Computed values

According to RPBE, H grain-boundary diffusion in fcc Ir along the Σ5 (310)[001] symmetric tilt boundary (remark: the same calculation in r2SCAN missed its lab check) has a segregation energy from its most stable site in bulk Ir (negative if bound) of -0.73 eV.